Simulation summary

1. SiF3 (Fm-3m): WC volume 14.6 A^3/atom
2. ScAgTe2 (P-3m1): vdW-DF2 volume 30.1 A^3/atom
3. SrCaZn2Cl8 (I-4): PET-MAD-S 1.6 (machine-learned potential) volume 24.4 A^3/atom
4. RbCdTlCl6 (P312): GGA-PBEsol volume 31.8 A^3/atom
5. Ba2SrCaS4 (P2/m): r²SCAN volume 29.1 A^3/atom
6. Ta2ZnAl (I4/mmm): SCAN volume 15.9 A^3/atom
7. Cu2GeTe3 (Cm): r²SCAN volume 26.8 A^3/atom
8. BaSrW2O8 (I-4m2): GGA-PBEsol volume 17.8 A^3/atom
9. Sr2Ga2Si2PN5 (P1): GGA-PBEsol volume 14.1 A^3/atom
10. Nb6CN2 (P312): vdW-DF3-opt2 volume 13.5 A^3/atom
11. NaCuHgSnSe4 (I-4), (110)-plane biaxial strain: +1.2%: HSE volume 28.1 A^3/atom
12. Na2CaCl4 (C2/m): GGA-PBEsol volume 25.4 A^3/atom
13. GaB3Sb4 (Pmm2): r²SCAN volume 20.5 A^3/atom
14. Y2RuCo3 (R-3m): GGA-PBEsol volume 15.2 A^3/atom
15. Cs2MoOI5 (I4mm): HSE (remark: not the ground state) volume 44.3 A^3/atom
16. CdHgZn2S4 (Amm2): GGA-PBEsol volume 21.9 A^3/atom